DFT results

Formula, Symmetry, System, Theory, Remark, Result
GaCl + H2O dissociation channel of the isolated GaCl(OH2) molecule, -, -, PBE0-D3(BJ)//ωB97X-D3(BJ), not checked against measurements, BDE at 0 K 0.30 eV
"o-HfO2 (Pca2₁, polar)", -, "biaxial strain +3% in the (001) film plane, domain-wall-free polarization switching through the t-phase", r²SCAN, "not checked against measurements; the tetragonal structure is no minimum here, so the path may pass by others", half the switched polarization along c 38.0 μC cm⁻²
gaseous SeBr2⁺, -, "doublet, cation of: selenium dibromide", ωB97X-D3(BJ), -, stockholder (Hirshfeld) charge on Se 0.51 e; Hirshfeld charge q(Br) per atom 0.24 e; Hirshfeld spin on Se 0.62; Hirshfeld spin density on each bromine atom 0.19
amorphous InGaZnO4 of low density (5.24 g/cm³), -, "Zn atom (bonded to 3 O; 2.37 Å from the defect) at an O vacancy (charge 0; the missing O was bonded to 1 Ga and 2 Zn; nearest metals Ga at 1.4 Å, Zn at 1.6 Å, Zn at 2.4 Å, Zn at 3.2 Å and In at 3.5 Å)", HSE06 on r²SCAN geometries, such values missed their lab check; a learned potential made the glass, ⁶⁷Zn NQCC (C_Q) 48.5 MHz
single-silanol-terminated (101) surface of α-cristobalite SiO2 with a hydroxyl density of 4.9 nm⁻², -, "etch step (*NH)(*O)2SiF + HF(g) + NH3(g) → (*NH)(*O)SiF2 + *OH + NH3(g) (HF breaking the Si-O back bond, with NH3 as the proton's relay; NH in place of one of the site's O neighbours), simulation box with 1.63 nm² in-plane area", transition-state theory on RPBE//r²SCAN+rVV10, "r2SCAN+rVV10 missed its lab check on barriers; a barrierless path may exist; a lower adsorbed state, with the proton already passed, may exist; the products lie above the transition state; the saddle may be that of another motion", decadic logarithm of the barrier-crossing rate constant in s⁻¹ from the adsorbed state at 25 °C -9.4; decadic logarithm of the barrier-crossing rate constant in s⁻¹ from the adsorbed state at 250 °C 0.0; decadic logarithm of the barrier-crossing rate constant in s⁻¹ from the adsorbed state at 600 °C 5.0
gaseous GaMe3(NCMe)⁻, -, "doublet, anion of: (acetonitrile)trimethylgallium", ωB97X-D3(BJ), -, stockholder (Hirshfeld) charge on Ga 0.41 e; Hirshfeld group charge of each methyl ligand -0.31 e; Hirshfeld charge on the acetonitrile ligand -0.48 e; Hirshfeld spin on Ga 0.05; Hirshfeld spin population on each methyl ligand 0.01; Hirshfeld spin population on the acetonitrile ligand 0.93
ZrB2, "P6/mmm, #191", "AlB2 structure, sheared on the (10-11) plane in the [-12-10] direction, all other stresses zero", r²SCAN, -, relative volume change at 1.4% shear strain 0.0 %; relative volume change at 3.5% shear strain 0.1 %; relative volume change at 7% shear strain 0.4 %; relative volume change at 10.5% shear strain 1.0 %; relative volume change at 14% shear strain 1.8 %; relative volume change at 17.5% shear strain 2.8 %
D019 Ni3Sn, -, "J ∥ [0001] on (11-20), single crystal, Fuchs-Sondheimer-type diffuse surfaces with p = 0", r²SCAN + a Boltzmann size-effect model, not checked against measurements; its bulk resistivity comes from a calculation that missed its lab check, "film resistivity ρ at t = 5 nm, T = 295 K 12.7 uOhm cm; film resistivity ρ at t = 10 nm, T = 295 K 9.86 uOhm cm; film resistivity ρ at t = 20 nm, T = 295 K 8.31 uOhm cm"
gas-phase reaction SnCl → Sn + Cl, -, -, ωB97M(2)//PBE0-D3(BJ), spin-orbit coupling is treated only roughly, BDE_298 361.0 kJ mol⁻¹
"Ti(NMe2)4 adsorbed on Si0.5Ge0.5(100)-(2×1), with one H on each dimer atom", -, "coverage 0.82 per nm², intact", HSE06-D3//r²SCAN+rVV10, not checked against measurements; one random arrangement of the alloy, adsorption energy (negative if bound) -0.79 eV
F-loss channel forming SiClI2⁻ in DEA to gaseous SiFClI2, -, -, CCSD(T)//ωB97X-D3(BJ), not checked against measurements, thermochemical reaction threshold ΔE(0 K) 3.16 eV
wz-GaN with a cation-site Sc concentration of 41.7%, -, "(0001) layer under equibiaxial strain of 0%, one Ga28Sc20N48 special quasi-random cell, domain-wall-free polarity inversion through the h-BN-like layered structure", LDA, the same calculation in r2SCAN+rVV10 missed its lab check; real films switch at far lower fields, "intrinsic coercive field from the maximum slope of the switching path, forward 20.2 MV/cm; theoretical intrinsic coercivity from the steepest slope of the polarization-reversal path, backward 20.2 MV/cm"